O diffusion in bulk hcp Ti was studied in r2SCAN (remark: this method missed its lab check), where its Q_d, including any defect formation equals 2.26 eV.
Within harmonic transition-state theory on optB88-vdW//rev-vdW-DF2, the reaction Ni(CH2CHCH2)(Cp)* → Ni(cyclo[CCHCHCHCH])(CH2CHCH2)* + H* on Al-terminated NiAl(100) (remark: the same calculation in rev-vdW-DF2 missed its lab check on barriers) is found to have a 200 °C forward rate constant, log10(k/s⁻¹) of 2.0, a 300 °C forward rate constant, log10(k/s⁻¹) of 4.0, a 400 °C forward rate constant, log10(k/s⁻¹) of 5.4 and a log₁₀ of the surface reaction probability per collision from the gas phase at 300 °C of 0.0.
Within HSE06 on r²SCAN+rVV10 geometries, layered hexagonal (held flat) Al0.75Sc0.25N with Mg on 4.17% of the cation sites and Hf on 4.17% of the cation sites (stress-free, one quasi-random Al32Sc12Hf2Mg2N48 cell) (remark: this method missed its lab check) is found to have a calculated band gap (counting any defect levels) of 2.95 eV.
Within DD-r²SCAN, Mg on In's site next to Se on P's site in zinc-blende InP (space group F-43m) (in its lowest form at each charge) is found to have a lowest eigenvalue of the elastic dipole tensor in charge state 0 (positive for lattice expansion) of 1.2 eV, a second-largest principal component of the elastic dipole tensor for charge state 0 (positive if the defect expands the lattice) of 1.8 eV and an elastic dipole tensor, max. principal value (q = 0, > 0 for expansion) of 1.8 eV.
Within optB86b-vdW on r²SCAN geometries, a platinum substitutional on niobium (PtNb) in NbN (space group P-6m2, No. 187) (element-rich limits at μ_i = μ_i(pure element) or where a vacancy formation energy reaches zero, other compounds neglected) (remark: not checked against measurements) is found to have a heat of solution of bulk platinum at the Nb-rich limit of 4.56 eV and a heat of solution of bulk platinum at the N-rich limit of 1.89 eV.
C on O's site with added H near the interface of amorphous SiO2 on amorphous InGaZnO4 (model 2) (6.6 Å into the amorphous InGaZnO4 from interface 1) was studied in TASK (remark: one site in one model; a metastable level in HSE06; the glass itself may hold the carrier; the passivant doesn't stay bonded at the defect; includes a wider rearrangement of the stack; the same calculation in HSE06 missed its lab check), where its Fermi level above the amorphous InGaZnO₄ VBM at which charge states +1 and 0 have equal formation energy equals 1.58 eV.
La on Zr's site next to interstitial H in HfZrO4 (space group Pc) (polar orthorhombic phase, Hf and Zr in alternate (001) planes, charge -1, spin 1/2, about C1 symmetry, nucleus: Hf with 7 O at 2.06 to 2.23 Å, 3.37 Å from the atom with the most spin) was studied in DD-PBE0 on HSE06 geometries (remark: this charge is never the stable one), where its Voronoi spin population of the atom equals 0.022 electrons.
hydroxyl-terminated monoclinic-phase ZrO₂(001) carrying 7.5 bridging OH groups per nm², after 0.9 OH groups per nm² were each replaced by one F (surface area of 1.07 nm² per cell) was studied in RPBE//r²SCAN+rVV10, where its surface-modification-induced change in vacuum level relative to the electrostatic potential at the slab center equals 0.13 eV.
Within HSE06 on r²SCAN geometries, a Ga atom (bonded to 4 O; 3.45 Å from the defect) at an O vacancy (charge 0; the missing O was bonded to 2 In and 2 Ga; nearest metals Ga at 1.7 Å, In at 2.3 Å, Ga at 2.4 Å, In at 2.5 Å and Ga at 3.5 Å) in amorphous indium gallium oxide with an atomic In:Ga ratio of 3:1 (remark: such values missed their lab check; a learned potential made the glass; the structure isn't a minimum in HSE06; it may ionize in a larger cell) is found to have a ⁷¹Ga NMR quadrupolar coupling parameter C_Q of 13.8 MHz.
Within RPBE + defect scattering theory, a nitrogen–vacancy defect pair (Nᵢ–V_{Zr}) in Zr₂Si (space group I4/mcm, No. 140) (remark: not checked against measurements) is found to have an average residual resistivity per at.% over crystal directions, dilute limit of 64.7 μΩ cm per at.%.
A boron substitutional on indium (BIn) in ordered In₀.₁₂₅Al₀.₈₇₅N (space group Cm, No. 8) (atomically ordered alloy) was studied in DD-RSH-CAM, where its ZPL position for electron capture by a center of charge +1 equals 3.87 eV, its reorganisation energy λ for electron capture by a centre of charge +1 equals 1.32 eV, its average phonon energy ⟨ħω⟩ for electron trapping at a defect of charge +1 equals 63 meV, its lower-bound estimate of the Huang–Rhys parameter S for electron trapping in charge state +1 equals 21.1, its classical electron capture barrier ΔE_b (initial charge +1) equals 1.22 eV and its luminescence peak if a centre of charge +1 captures an electron radiatively equals 2.55 eV.
Within RPBE//rev-vdW-DF2, SiH₃N(CH₃)₂(ads) → SiH₂N(CH₃)₂(ads) + H(ads) over Cp-precovered (1.9 per nm²) Ni/Si-terminated NiSi(111) (in-plane cell area 1.54 nm²) (remark: the saddle has no imaginary mode on a rigid slab; the saddle is mainly another motion than the bond's breaking; the clean surface's cell may differ in width; the clean surface's value is doubtful) is found to have a transition-state energy relative to that on the clean surface, both referenced to the gas phase of 0.61 eV.
A C atom (in C4H10AlO; bonded to H, O and 2 C) of the adsorbed product of the step O-H* + AlMe2(OiPr) → O-AlMe(OiPr)* + CH4 on am-SiO₂ with a surface OH concentration of 4.1 per nm² (surface coverage 0.69 nm⁻²) was studied in r²SCAN+rVV10 (remark: one small patch, and a learned potential made the glass; the surface is metastable, as it has a lower form; the product may have lower forms), where its interatomic distance between bonded C and H atoms equals 1.10 Å, its interatomic distance between bonded C and O atoms equals 1.46 Å, its bond length d(C-C) equals 1.52 Å and its height h above the top non-H atom of the adsorbate-free slab equals 2.2 Å.
Within LAK on r²SCAN geometries, C-doped GaSb (F-43m, 2.7×10²⁰ cm⁻³, 1.56% of Ga sites substituted) (periodic impurity array (q = 0), undoped r2SCAN+rVV10 latt. params., w/o SOC) (remark: not checked against measurements) is found to have a calculated mean in-gap impurity-band position ⟨E_IB⟩ − E_VBM of 0.48 eV, a calculated lower edge of the impurity band (IB) in the bandgap relative to E_V of 0.00 eV, a calculated upper limit of the impurity-induced band of gap states above the valence band maximum (VBM) of 0.61 eV, an in-gap impurity band filling of 51 %, a weight of the in-gap impurity states on the C site of 12 % and a contribution of the atoms neighboring C to the in-gap impurity band of 37 %.
A germanium–sulfur defect pair (GeAl–SN) in AlN (energetically preferred configuration in each charge state) was studied in r2SCAN (remark: not checked against measurements), where its algebraically smallest eigenvalue of P_ij, the elastic dipole tensor, in the -1 charge state with E_F at the valence-band edge (positive if the crystal expands) equals 26.9 eV, its middle of the three eigenvalues of the elastic dipole P, charge state q = -1, Fermi level pinned at the VBM, P > 0 for expansion equals 27.8 eV and its P_max(q = -1, E_F = E_VBM), largest eigenvalue of the elastic dipole tensor (positive = expansion) equals 32.2 eV.
Within optB88-vdW//rev-vdW-DF2, the step HF* → F* + H* on the Si-terminated TaSi₂(10-12) surface with a F precoverage of 19.6 nm⁻² (in-plane cell area 1.53 nm²) (remark: the same calculation in rev-vdW-DF2 missed its lab check on clean surfaces' barriers; the layer has a lower arrangement that the search missed; the surface itself rearranges; counts from the reactant's rearranged layer; the top may be too high, as its layer is in a higher form than the reactant's; may include a further rebuilding of the surface; a lower path, on which other bonds change too, may exist) is found to have an energy of the activated complex relative to the reactant in the gas phase of 1.48 eV.
Within rev-vdW-DF2, atomic H adsorbed on Ru/Si-terminated CsCl-type RuSi(110) precovered with 15.4 F per nm² (0.97 nm² cell) (remark: the surface itself rearranges; the layer rearranges into a lower form than its reference; an adsorbed state may be short-lived; the layer has a lower arrangement that the search missed; the search may have missed a lower arrangement of the layer; may include a further rebuilding of the surface; the layer is metastable) is found to have a net adsorbate charge (Bader partitioning of the electron density) of -0.27 e, an adsorbate-induced work function change of -0.01 eV and a highest unscaled harmonic adsorbate frequency ω_max of 1841 cm-1.
Fe-substituted wurtzite AlN (8.33% cation-site substitution) (cell and ions relaxed to zero stress, single Al₄₄Fe₄N₄₈ SQS cell) was studied in LDA (remark: the gap is narrow, which makes responses unsure), where its longitudinal wave velocity along the c axis at constant electric displacement equals 10.48 km s⁻¹.
Within r2SCAN, a tin–hydrogen defect pair (Sn_{Hf}–Hᵢ) in monoclinic HfO₂ (net spin moment: 0 μB for charge -1, 1 μB for charge -2, metastable defect configuration for charge -2) (remark: one charge is never the lowest (negative U); the pair isn't bound at some charges; such values missed their lab check) is found to have a Franck–Condon shift d_FC in charge state -1, from the geometry of charge state -2 of 1.17 eV, a mean number of phonons emitted (Huang–Rhys factor) on relaxing in charge state -1 from the charge -2 geometry of 22, an effective vibrational energy ħΩ of the charge -1 state along the -1/-2 configuration coordinate of 47 meV and an effective vibrational energy ħΩ of the charge -2 state along the -1/-2 configuration coordinate of 38 meV.
Within r²SCAN+rVV10, OH on Sb's site in free-standing monolayer antimonene (buckled honeycomb) (remark: depends on the cell's size; not checked against measurements) is found to have a formation energy when neutral (from O2 gas, H2 gas and solid Sb) of -1.11 eV and a formation energy of the neutral defect, with Sb referenced to the monolayer and other species to their elemental phases of -0.92 eV.
Within RPBE//rev-vdW-DF2, the reaction Al(hfac)(CH3)* → Al(CH3)* + hfac* on Al/Cu-terminated η2-CuAl(001) (axes b < c < a) (hfac: hexafluoroacetylacetonate) (remark: this method puts whole depositions too far uphill) is found to have a ΔE of reaction with adsorbates at infinite separation of 0.84 eV.
a free-standing GeO₂(110) thin film (rutile, P42/mnm, 6 cation layers) (bare 2×1 supercell of 36 Å² with 1 Hf substituting for Ge, dopants in the surface cation layer) was studied in r²SCAN on r²SCAN+rVV10 geometries (remark: the same calculation in r2SCAN+rVV10 missed its lab check), where its segregation energy from the film's middle (negative if favorable) equals -0.214 eV per Hf.
a Pbcn-phase HfO₂ supercell with substitutional doping of 3.12 Y per 100 cations and 1.56 H per 100 anions (cell and ions relaxed to zero stress, single Hf₃₁YO₆₃H SQS cell) was studied in r²SCAN+rVV10, where its volume per cation site equals 36.48 Å³.
Si on Y's site next to Zr on Y's site in cubic Y2O3 (space group Ia-3) (in its lowest form at each charge) was studied in r2SCAN (remark: not checked against measurements), where its relaxation volume of the defect with charge -1, electron chemical potential at the VBM equals -0.5 Å³ and its relaxation volume (charge state -1, electron reservoir at the CBM) equals -4.8 Å³.